[rVV10] GaBNP [Amm2], at the lattice parameters of AlBNP (remark: doubtful): density of states within about 0.4 eV of the Fermi level = 0.095 states/eV per atom
[revPBE] Ir5Ni3Ge4 [Pmm2]: density of states within about 0.4 eV of the Fermi level = 0.584 states/eV per atom
[DFT-r2SCAN] Co9Cu5 [P3m1]: density of states within about 0.4 eV of the Fermi level = 0.667 states/eV per atom, spin polarisation near the Fermi level = -58.76 %, largest spin moment on one atom = 1.901 μB
[WC] mawbyite (H2PbFe2As2O10): density of states within about 0.4 eV of the Fermi level = 0.298 states/eV per atom, spin polarisation near the Fermi level = -20.70 %, largest spin moment on one atom = 3.678 μB
[DFT-r2SCAN] CoPd3Cu2Sn6 [P-3m1], uniaxially strained by -3% along [0001], zero transverse strain (remark: doubtful: the average over energy may be far from the value at the Fermi level itself, and can even change the other way): density of states within about 0.4 eV of the Fermi level = 0.463 states/eV per atom
[DFT-PBEsol] LuBa2Cu3O7 [Pmmm] (remark: doubtful): density of states within about 0.4 eV of the Fermi level = 0.317 states/eV per atom
[DFT-PBE] Pd4GeSi [P-6], -2.25% biaxial strain in the (0001) plane, other dimensions held: density of states within about 0.4 eV of the Fermi level = 0.215 states/eV per atom, energy relative to the unstrained cell = 18.91 meV/atom, mean in-plane stress, positive in tension = -9.458 GPa
[DFT-PBEsol] TiVMo2N4 [P-6m2]: density of states within about 0.4 eV of the Fermi level = 0.377 states/eV per atom
[DFT (LDA)] MgZn [P63/mmc]: density of states within about 0.4 eV of the Fermi level = 0.337 states/eV per atom
[r²SCAN+rVV10] Fe7Co4Ni3 [P4/mmm], at 4 GPa: density of states within about 0.4 eV of the Fermi level = 0.783 states/eV per atom, spin polarisation near the Fermi level = -66.77 %, largest spin moment on one atom = 3.022 μB
[rVV10] NbMo2WSe8 [Pmm2], +0.75% biaxial strain in the (010) plane: density of states within about 0.4 eV of the Fermi level = 0.364 states/eV per atom, energy relative to the unstrained cell = 1.457 meV/atom, mean in-plane stress, positive in tension = 1.381 GPa
[DFT-PBE] WO2 [P21/c], at the lattice parameters of HfO2: density of states within about 0.4 eV of the Fermi level = 0.794 states/eV per atom
[LAK] InAuO [Cmme]: density of states within about 0.4 eV of the Fermi level = 0.106 states/eV per atom
[DFT (LDA)] V3ZrSe6Te2 [Pm]: density of states within about 0.4 eV of the Fermi level = 0.671 states/eV per atom, spin polarisation near the Fermi level = 13.03 %, largest spin moment on one atom = 0.981 μB
[optB88-vdW] KRe2S6 [Fd-3m], at 8 gigapascals: density of states within about 0.4 eV of the Fermi level = 0.804 states/eV per atom
[DFT (LDA)] ordered TiGe0.25Si1.75 [C2], -3.6% uniaxial deformation along [010]: density of states within about 0.4 eV of the Fermi level = 0.354 states/eV per atom
[DFT-r2SCAN] pyrochlore Cd2Ru2O7: density of states within about 0.4 eV of the Fermi level = 0.626 states/eV per atom
[DFT-PBEsol] cubic ReO3, optimized from Pm-3m input geometry (remark: doubtful): density of states within about 0.4 eV of the Fermi level = 0.213 states/eV per atom
[AM05] In4Al2As3Sb3 [Amm2], at 3 gigapascals: density of states within about 0.4 eV of the Fermi level = 0.303 states/eV per atom
[DFT-PBEsol] TiNb4VN6 [Pmm2], at 8 gigapascals: density of states within about 0.4 eV of the Fermi level = 0.512 states/eV per atom
[DFT (LDA)] In5Bi3 [I4/mcm], -3% uniaxial strain along [110]: density of states within about 0.4 eV of the Fermi level = 0.493 states/eV per atom, uniaxial stress, positive in tension = -0.958 GPa
[revTPSS] TaNbTiN3 [P-6m2], +2% uniaxial strain along [11-20]: density of states within about 0.4 eV of the Fermi level = 0.362 states/eV per atom, energy relative to the unstrained cell = 5.976 meV/atom, uniaxial stress, positive in tension = 9.615 GPa
[DFT (LDA)] PtCu3Al8 [C222], under biaxial strain of +1.5% in the (001) plane, other dimensions fixed: density of states within about 0.4 eV of the Fermi level = 0.384 states/eV per atom
[DFT-r2SCAN] Ag4Cu5Sn2Sb [Cm], biaxially strained by -4.5% in the (001) plane: density of states within about 0.4 eV of the Fermi level = 0.280 states/eV per atom, energy relative to the unstrained cell = 21.61 meV/atom, mean in-plane stress, positive in tension = -4.664 GPa